Simulation summary

| crystal | method | remark | reaction energy (each species adsorbed separately) [eV] |
|---|---|---|---|
| cyclo[C(CH(CH3)2)CH2CH2CH(CH3)CHCH](ads) → cyclo[C(CH(CH3)2)CH2CH2C(CH3)CHCH](ads) + H(ads) on Ru(10-15) | RPBE//rev-vdW-DF2 | not checked against measurements | -0.30 |
| reaction Mo(CH2CHCH2)Cp(CO)2* + H* → Mo(CH2CHCH2)(CO)2* + CpH* on Mo(321) | rev-vdW-DF2 | this method puts whole depositions too far uphill | -0.38 |